First-principles data

crystal  method  remark  result
Fm-3m PtSn2(110) on P42/mmc PtS(110)  r2SCAN+rVV10  this method failed a lab check: work of separation  work of separation 1.32 J/m²
tetrairon nitride (110) [Pm-3m]/molybdenum disilicide (001) [I4/mmm] interface  r2SCAN+rVV10  -  work of separation 3.90 J/m²; shortest distance across 2.27 Å; contact potential -0.52 eV
Si3Ge (112) [P-4m2] [diamond structure (110)]/zinc selenide (110) [F-43m] interface  r2SCAN+rVV10  -  work of separation 1.77 J/m²; shortest distance across 2.36 Å; interface dipole 0.30 eV
scandium oxysulfide (0001) [P6_3/mmc]/tellurium trioxide (0001) [R-3c] interface  r2SCAN+rVV10  -  work of separation 2.02 J/m²; shortest distance across 1.95 Å; interface dipole -3.24 eV
Na(110) on SnO(001) (litharge structure)  r2SCAN+rVV10  this method failed its lab check  work of separation 0.29 J/m²; work of adhesion (at most twice the metal's surface energy) 0.29 J/m²; contact angle 83 degrees
yttrium (0001)–B-terminated aluminium diboride-structured yttrium diboride (0001) interface  r2SCAN+rVV10  -  work of separation 5.13 J/m²; work of adhesion (at most twice the metal's surface energy) 2.42 J/m²; contact angle 0 degrees; spacing 1.80 Å
chromium (110)–TiAl-terminated antiperovskite-structured Ti3AlC (111) interface  r2SCAN+rVV10  -  work of separation 4.44 J/m²; work of adhesion (at most twice the metal's surface energy) 4.44 J/m²; contact angle 65 degrees; spacing 2.24 Å
nickel diantimonide (110) [Pnnm]/manganese arsenide (10-10) [P6_3/mmc] interface  r2SCAN+rVV10  -  work of separation 1.43 J/m²; shortest distance across 2.35 Å; contact potential -0.26 eV
I4/mcm BaTe2(101) on Pnma LaYO3(110)  r2SCAN+rVV10  -  work of separation 0.93 J/m²; shortest distance across 2.51 Å; interface dipole 1.40 eV
thallium (0001)–zircon-structured hafnium silicate (101) interface  r2SCAN+rVV10  this method failed a lab check: a work of adhesion's change between two substrates  work of separation 0.73 J/m²; work of adhesion (at most twice the metal's surface energy) 0.73 J/m²; contact angle 56 degrees
CoPt (001) [P4/mmm]/tungsten mononitride (10-12) [P-6m2] interface  r2SCAN+rVV10  -  work of separation 5.30 J/m²; shortest distance across 2.41 Å; contact potential 0.24 eV
TiIr3 (111) [Pm-3m]/PtCoO2 (0001) [R-3m] interface  r2SCAN+rVV10  -  work of separation 6.39 J/m²; shortest distance across 2.71 Å; contact potential -0.32 eV
YGa2 (0001) [P6/mmm]/NdCuS2 (001) [P2_1/c] interface  r2SCAN+rVV10  this method failed a lab check: work of separation  work of separation 1.89 J/m²
zirconium dodecaboride (100) [Fm-3m]/4H silicon carbide (11-20) interface  r2SCAN+rVV10  this method failed a lab check: work of separation  work of separation 3.73 J/m²
K(110) on TiSi-ended Ti5Si3(10−11) (Mn5Si3 structure)  r2SCAN+rVV10  -  work of separation 0.91 J/m²; work of adhesion (at most twice the metal's surface energy) 0.26 J/m²; contact angle 0 degrees; spacing 2.20 Å
I4/mmm Pt2Si(100) on I4/mmm Ba2SnO4(001)  r2SCAN+rVV10  this method failed a lab check: work of separation  work of separation 1.07 J/m²
I4/mmm Sr3Ti2O7(001) on P63mc InN(10-10)  r2SCAN+rVV10  -  work of separation 1.06 J/m²; shortest distance across 2.20 Å; interface dipole -2.22 eV
AlInP2 (112) [P-4m2] [zincblende (110)]/YNiSb (110) [F-43m] interface  r2SCAN+rVV10  -  work of separation 1.52 J/m²; shortest distance across 2.29 Å; interface dipole 0.98 eV
iridium (001)–fluorite-structured calcium fluoride (111) interface  r2SCAN+rVV10  this method failed a lab check: a work of adhesion's change between two substrates  work of separation 0.52 J/m²; work of adhesion (at most twice the metal's surface energy) 0.52 J/m²; contact angle 149 degrees
Fm-3m NdTe(100) on P-3m1 TiSe2(0001)  r2SCAN+rVV10  -  work of separation 1.38 J/m²; shortest distance across 2.83 Å; contact potential -2.34 eV
indium monosulfide (100) [Pnnm]/zinc pyrovanadate (021) [C2/m] interface  r2SCAN+rVV10  -  work of separation 0.51 J/m²; shortest distance across 2.12 Å; interface dipole 0.25 eV
nickel (001)–WSi-terminated W5Si3-structured pentatungsten trisilicide (110) interface  r2SCAN+rVV10  this method failed its lab check  work of separation 5.12 J/m²; work of adhesion (at most twice the metal's surface energy) 5.12 J/m²; contact angle 41 degrees
LiPd (10-10) [P-6m2]/niobium nitride (10-10) [P-6m2] interface  r2SCAN+rVV10  -  work of separation 2.00 J/m²; shortest distance across 2.08 Å; contact potential -2.38 eV
lead (001)–Ta-terminated ε-Fe2N-structured ditantalum nitride (10−11) interface  r2SCAN+rVV10  -  work of separation 2.60 J/m²; work of adhesion (at most twice the metal's surface energy) 0.93 J/m²; contact angle 0 degrees; spacing 1.54 Å